Calculated properties

HISS run on Ag4Pd4Ge [I4/mmm, #139] finished: calculated band gap E_g = 0.00 eV